Calculated properties

r²SCAN run on beta-AlLi5O4 finished: rms vibrational amplitude of lithium along a single axis at T = 298 K = 0.103 angstrom, rms vibrational amplitude of aluminum along a single axis at T = 298 K = 0.067 angstrom, rms vibrational amplitude of oxygen along a single axis at T = 298 K = 0.079 angstrom
r²SCAN run on NdLiP4O12 (space group C2/c, #15) finished: rms vibrational amplitude of lithium along a single axis at T = 298 K = 0.113 angstrom, rms vibrational amplitude of neodymium along a single axis at T = 298 K = 0.075 angstrom, rms vibrational amplitude of phosphorus along a single axis at T = 298 K = 0.077 angstrom, rms vibrational amplitude of oxygen along a single axis at T = 298 K = 0.102 angstrom
r2SCAN+rVV10 run on SrSb2F12 (space group P-1, #2) finished: rms vibrational amplitude of strontium along a single axis at T = 298 K = 0.124 angstrom, rms vibrational amplitude of antimony along a single axis at T = 298 K = 0.099 angstrom, rms vibrational amplitude of fluorine along a single axis at T = 298 K = 0.134 angstrom
r2SCAN+rVV10 run on K4HgP2 (space group R-3m) finished: rms vibrational amplitude of potassium along a single axis at T = 298 K = 0.171 angstrom, rms vibrational amplitude of mercury along a single axis at T = 298 K = 0.140 angstrom, rms vibrational amplitude of phosphorus along a single axis at T = 298 K = 0.144 angstrom
r2SCAN+rVV10 run on BaSeS3 (space group Pnma) finished: rms vibrational amplitude of barium along a single axis at T = 298 K = 0.120 angstrom, rms vibrational amplitude of selenium along a single axis at T = 298 K = 0.105 angstrom, rms vibrational amplitude of sulfur along a single axis at T = 298 K = 0.123 angstrom
r²SCAN run on ZnCu2O4 (space group I4_1/a, #88) finished: rms vibrational amplitude of copper along a single axis at T = 298 K = 0.066 angstrom, rms vibrational amplitude of zinc along a single axis at T = 298 K = 0.082 angstrom, rms vibrational amplitude of oxygen along a single axis at T = 298 K = 0.084 angstrom
r2SCAN+rVV10 run on SnIn2CdAs4 (space group I-42m, #121) finished: rms vibrational amplitude of cadmium along a single axis at T = 298 K = 0.130 angstrom, rms vibrational amplitude of indium along a single axis at T = 298 K = 0.114 angstrom, rms vibrational amplitude of tin along a single axis at T = 298 K = 0.103 angstrom, rms vibrational amplitude of arsenic along a single axis at T = 298 K = 0.105 angstrom
r²SCAN run on Ag finished: rms vibrational amplitude of silver along a single axis at T = 298 K = 0.100 angstrom
r2SCAN+U run on MnCaSr3O6 (space group R-3c, #167) finished: rms vibrational amplitude of strontium along a single axis at T = 298 K = 0.074 angstrom, rms vibrational amplitude of calcium along a single axis at T = 298 K = 0.071 angstrom, rms vibrational amplitude of manganese along a single axis at T = 298 K = 0.058 angstrom, rms vibrational amplitude of oxygen along a single axis at T = 298 K = 0.078 angstrom
r2SCAN+rVV10 run on In2Te5 (space group I4/m, #87) finished: rms vibrational amplitude of indium along a single axis at T = 298 K = 0.132 angstrom, rms vibrational amplitude of tellurium along a single axis at T = 298 K = 0.127 angstrom
r²SCAN run on LiErP4O12 (space group C2/c) finished: rms vibrational amplitude of lithium along a single axis at T = 298 K = 0.114 angstrom, rms vibrational amplitude of erbium along a single axis at T = 298 K = 0.074 angstrom, rms vibrational amplitude of phosphorus along a single axis at T = 298 K = 0.074 angstrom, rms vibrational amplitude of oxygen along a single axis at T = 298 K = 0.098 angstrom
r²SCAN run on Ga2Se3O9 (space group P6_3/m, #176) finished: rms vibrational amplitude of gallium along a single axis at T = 298 K = 0.094 angstrom, rms vibrational amplitude of selenium along a single axis at T = 298 K = 0.096 angstrom, rms vibrational amplitude of oxygen along a single axis at T = 298 K = 0.108 angstrom
r²SCAN run on ZnAg2BaF8 (space group P-1, #2) finished: rms vibrational amplitude of silver along a single axis at T = 298 K = 0.114 angstrom, rms vibrational amplitude of barium along a single axis at T = 298 K = 0.111 angstrom, rms vibrational amplitude of zinc along a single axis at T = 298 K = 0.104 angstrom, rms vibrational amplitude of fluorine along a single axis at T = 298 K = 0.138 angstrom
r²SCAN run on ordered Ba0.75Sr0.25O (space group Cmmm, #65) finished: rms vibrational amplitude of barium along a single axis at T = 298 K = 0.093 angstrom, rms vibrational amplitude of strontium along a single axis at T = 298 K = 0.095 angstrom, rms vibrational amplitude of oxygen along a single axis at T = 298 K = 0.114 angstrom
r²SCAN run on MnLaOTe2 (space group C2/m, #12) finished: rms vibrational amplitude of lanthanum along a single axis at T = 298 K = 0.095 angstrom, rms vibrational amplitude of manganese along a single axis at T = 298 K = 0.103 angstrom, rms vibrational amplitude of oxygen along a single axis at T = 298 K = 0.101 angstrom, rms vibrational amplitude of tellurium along a single axis at T = 298 K = 0.102 angstrom
r2SCAN+rVV10 run on Eu2PI (space group R-3m, #166) finished: rms vibrational amplitude of europium along a single axis at T = 298 K = 0.101 angstrom, rms vibrational amplitude of phosphorus along a single axis at T = 298 K = 0.099 angstrom, rms vibrational amplitude of iodine along a single axis at T = 298 K = 0.113 angstrom